Computed values

H2CdO2 (P-3m1), sheet, 2 layers by r2SCAN+D3(BJ) → cleaving energy 0.61 J m-2
TlF-I, 2D slab, 2 monolayers by rev-vdW-DF2 → cleaving energy 0.23 J m-2
rhombohedral MoS2, 2D slab, 1L by PBE+D3(BJ) → cleaving energy 0.53 J m-2
β-GaSe, 2D slab, 2 monolayers by PBE+D3(BJ) → cleaving energy 0.30 J m-2